First-principles data

| Crystal | Case | Functional | Remark | Result |
|---|---|---|---|---|
| HfO2(-111) (monoclinic, hydroxylated, terminal OH 2.3/nm², bridging OH 2.3/nm²) | reaction MoF6 → MoF5* + F*, 1.31 nm² cell | optB88-vdW//r²SCAN+rVV10 | r2SCAN+rVV10 missed its lab check on barriers; a higher saddle may lie on the way; an unconfirmed saddle; other bonds change too | saddle-point energy relative to the isolated reactants -1.42 eV |
| TiN(111) with the next layer's N sites all occupied by O, H on one in three O, and the product of MoO2Br2 reacting at O-H* to give O-MoO2Br* and HBr | H2 adsorbed, 0.93 nm² cell, gas at 10 Pa | transition-state theory on r²SCAN+rVV10 | not checked against measurements; the reference surface relaxed to a lower form | log10(equilibrium coverage) of the molecularly adsorbed species at 250 °C, as a fraction of sites and with reactions neglected -7.0 |
| bare (100) face of copper | Mo(CO)6 adsorbed, 1.01 nm² cell | rev-vdW-DF2//r²SCAN+rVV10 | this method missed its lab check on desorption | molecular adsorption energy (negative if bound) -0.28 eV |
| bare (0001) face of ruthenium | reaction imidazole → N2C3H3* + H* (by N-H scission), 1.01 nm² cell | RPBE//r²SCAN+rVV10 | r2SCAN+rVV10 missed its lab check on barriers | reaction barrier from the adsorbed state 0.73 eV; saddle-point energy relative to the isolated reactants 0.51 eV |
| amorphous SiO2 with 4.1 F per nm² | (1-ethyl-1,4-cyclohexadiene)(ethylbenzene)ruthenium adsorbed, 1.45 nm² cell | transition-state theory on r²SCAN+rVV10 | not checked against measurements; crowded by its periodic images; one patch of a glass that a learned potential made; the slab has a lower form | kB T² d ln k_des/dT for molecular desorption at 250 °C 0.72 eV; log10 of the prefactor of molecular desorption in s⁻¹ at 250 °C 18.2; log10 of the rate coefficient for molecular desorption in s⁻¹ at 150 °C 9.6; log10 of the rate coefficient for molecular desorption in s⁻¹ at 250 °C 11.3; log10 of the rate coefficient for molecular desorption in s⁻¹ at 350 °C 12.3; log10 of the rate coefficient for molecular desorption in s⁻¹ at 450 °C 13.1 |
| bare W(110) | reaction HfCp(OMe)3 → C8H13HfO3* + H* (by C-H scission; HfCp(OMe)3 = (cyclopentadienyl)trimethoxohafnium) at a full inhibitor layer of butanethiol (bound by BuSH → C4H9S* + ½ H2; 6.1 per nm²), less one molecule per cell,, 1.48 nm² cell, gas at 10 Pa | transition-state theory on rev-vdW-DF2//r²SCAN+rVV10 | not checked against measurements; an unconfirmed saddle; the inhibitors move aside, over an unknown barrier; the reference layer relaxed to a lower form; with estimated vibrations | Arrhenius activation energy of the surface reaction starting from the adsorbed state at 250 °C 1.99 eV; base-10 logarithm of the unimolecular rate constant from the adsorbed state in s⁻¹ at 250 °C -12.1; decadic logarithm of the reverse reaction rate constant, k in s⁻¹, at 250 °C 5.5; lg of the reactive collision probability at the surface at 250 °C -25.4 |
| Mo native oxide, modeled as a-MoO3 with 4.1 OH/nm² | reaction Ru(tmm)(CO)3 → Ru(tmm)(CO)2* + CO (Ru(tmm)(CO)3 = tricarbonyl(trimethylenemethane)ruthenium) at a full inhibitor layer of pyridine (bound by pyridine → C5H4N* + H*; 2.0 per nm²), 1.46 nm² cell | r²SCAN+rVV10 | its electronic state is in doubt; one patch of a glass that a learned potential made | length of the reacting Ru–O bond in the transition-state structure 2.77 angstrom; length of the reacting Ru–C bond in the transition-state structure 2.67 angstrom |